First-principles data

V_O complex with 2 N replacing 2 neighboring O, near the a-Al2O3/a-SiO2 interface, 0.6 Å deep in a-Al2O3, measured from interface 1 by TASK (remark: one site in one model; the glass itself may hold the carrier; involves a charge at which two N have bonded as N2 or its anion; the defect moves or rebonds away from this site; includes a wider rearrangement of the stack; an unsure charge correction; the same calculation in HSE06 missed its lab check) => transition level above valence band of amorphous Al2O3 (+3/0) 0.99 eV